Compound; System; Theory; Electron affinity [eV]
BaZnP; (010) thin film, about 12 Å thick (on the ordered crystal's own axes), with Cu for the outermost Zn; HSEsol; 2.10